DFT results

Within r2SCAN, Ga₃ZnY₂ (No. 156) is found to have a formation energy of -0.70 eV/atom.

Within PBEsol, the point defect Sn(Ga) in GaSc₃O (No. 194) (1 of 6 replaced) is found to have a density of states within about 0.4 eV of the Fermi level of 0.799 states/eV per atom.

elemental tin (Sn) (No. 205) was studied in PBEsol, where its density of states within about 0.2 eV of the Fermi level equals 0.445 states/eV per atom.

Within HSE06, the neutral point defect Y(Sc) (site 1 of 3) in InSc₃Y₂N₆ (No. 5) (36-site supercell) is found to have a calculated widest gap near the Fermi level of 1.767 eV and a calculated gap between filled and empty levels of 1.767 eV.

The point defect Ta(Sn) in L12 SnNi₃ (No. 221) (1 of 8 replaced) was studied in PBEsol, where its substitution energy equals -0.86 eV.

An atomically thin sheet of ReWS₂Se₂ (No. 8) (number of layers: 1) was studied in r²SCAN+D3(BJ), where its mean distance to the nearest neighbour equals 2.426 Å, its height between the outermost atoms equals 3.434 Å, its lattice constant a equals 3.198 Å and its lattice constant b equals 5.628 Å.

a (010)-oriented CdCu₂SiS₃Se surface (No. 8) (d_slab = 3.9 Å) was studied in HSE06, where its calculated band gap equals 2.80 eV.

Within EV93, a (001)-oriented CoV₁₁ surface (No. 71) (d_slab = 18.4 Å) is found to have a work function of 4.29 eV.

Nb6ON5 (I4/mmm) was studied in HSE06, where its calculated band gap equals 0.00 eV.

Sr₃RaS₄ (No. 65) was studied in PET-MAD-S 1.6 (machine-learned potential), where its bulk modulus equals 53 GPa.

Within HSE06, the (110) surface of K3BAs2 (C2/c) (12.6 Å film) is found to have an electron affinity of 1.45 eV.

An atomically thin sheet of Bi₂PbPo₄ (No. 166) (2-layer-thick film) was studied in HISS, where its calculated smallest direct gap equals 0.638 eV and its hole mass (harmonic mean over directions) equals 0.342 m_e.

AuYSi (No. 62) was studied in mBEEF (remark: doubtful: it includes the strain energy of another functional's geometry), where its formation energy equals -0.91 eV/atom.

Within PBEsol, the point defect Pb(Ag) in VAg₃S₃Se (No. 160) (1 of 12 replaced) (remark: doubtful) is found to have a calculated widest gap near the Fermi level of 0.515 eV.

Within HSE06, the neutral point defect Srᵢ in RhIrSrO₆ (No. 149) (27-site supercell) is found to have a density of states within about 0.4 eV of the Fermi level of 0.039 states/eV per atom, a spin polarisation near the Fermi level of -7.88 %, a net spin moment of the cell of 4 μB and a largest spin moment on one atom of 1.238 μB.

Within r2SCAN, the (010) surface of CoPTe (P21/c) (8.7 Å film) is found to have a work function of 4.89 eV.

BiIrSc (No. 216) was studied in HSE06, where its calculated band gap equals 0.00 eV.

The point defect Ga(Au) (next to 4 Ag and 8 Au) in Ag₄Au₅ (No. 139) (1 of 15 replaced) was studied in HSE06 (remark: doubtful), where its density of states within about 0.4 eV of the Fermi level equals 0.270 states/eV per atom.

a (101̄0)-oriented InPdBa surface (No. 189) (d_slab = 6.7 Å) was studied in HSE06 (remark: doubtful), where its density of states within about 0.2 eV of the Fermi level equals 0.482 states/eV per atom.

A sheet of W4MoS7Se3 (Cm) (1 layer) was studied in LDA (remark: doubtful), where its ionization energy equals 5.88 eV.

A neutral Ru vacancy in CaRu2P2 (I4/mmm) (25-atom cell, from the pure elements) was studied in HSE06 (remark: doubtful: it includes the strain energy of another functional's geometry), where its formation energy equals 2.37 eV.

Within SG4, Rh2MoO6 (P42/mnm) is found to have a density of states within about 0.4 eV of the Fermi level of 0.398 states/eV per atom.

The point defect As(S) (site 2 of 2) in Mo₄S₂SeTe₅ (No. 156) (1 of 6 replaced) was studied in LDA, where its calculated gap between filled and empty levels equals 0.000 eV.

Within HSEsol, a (001)-oriented MgCa₂O₃ surface (No. 71) (d_slab = 14.6 Å) (remark: doubtful: it includes the strain energy of another functional's geometry) is found to have a surface energy of 1.61 J/m2.